Computed values

According to r2SCAN+U, La2MnZrO6 (P21/c) has a largest atomic moment of 4.25 μB, a magnetisation of 0.00 T and a lead of parallel spins over the best other order of -2 meV per magnetic atom.
At the r2SCAN+U level, Ca2CuO3 (Immm) shows a largest atomic moment of 0.55 μB, a magnetisation of 0.00 T and a lead of parallel spins over the best other order of -177 meV per magnetic atom. When Ca2CuO3 (Immm) is measured, the ordered moment is 0.1 μB (for Cu, approximate value).
According to r²SCAN, C14 HfCr2 has a largest atomic moment of 1.51 μB, a magnetisation of 0.00 T and a size of the spin polarisation at Fermi level of 0.00 %.
According to r²SCAN, Fe6ZnInN2 (R-3m) has a largest atomic moment of 2.38 μB, a magnetisation of 0.03 T, a size of the spin polarisation at Fermi level of 19 % and a lead of parallel spins over the best other order of -5 meV per magnetic atom.
At the r²SCAN level, Ho3CrC3 (Cmcm) (remark: 4f moments left out) shows a largest atomic moment of 0.05 μB, a magnetisation of 0.05 T and a size of the spin polarisation at Fermi level of 30 %.
At the r2SCAN+rVV10 level, Na2PdP (Cmcm) (remark: the magnetic order is undecided) shows a largest atomic moment of 0.10 μB, a magnetisation of 0.05 T, a size of the spin polarisation at Fermi level of 20 % and a lead of parallel spins over the best other order of 2 meV per magnetic atom.
At the r²SCAN level, CaNb2Tc3 (P4/mmm) (remark: the magnetic order is undecided) shows a largest atomic moment of 0.36 μB, a magnetisation of 0.10 T, a size of the spin polarisation at Fermi level of 10 % and a lead of parallel spins over the best other order of 1 meV per magnetic atom.
According to r²SCAN, WMo2MnB4 (Amm2) has a largest atomic moment of 2.63 μB, a magnetisation of 0.35 T, a size of the spin polarisation at Fermi level of 5 % and a lead of parallel spins over the best other order of 8 meV per magnetic atom.